Simulation summary

When Li2BaSe2 [#164] is calculated with PBEsol, the elastic stiffness constant C13 is 24.18 GPa, the elastic stiffness constant C33 is 75.22 GPa, the elastic stiffness constant C44 is 26.77 GPa, the νH is 0.235, the longitudinal sound velocity vl (polycrystalline) is 4.019 km/s and the transverse sound velocity vt of the polycrystalline aggregate is 2.364 km/s.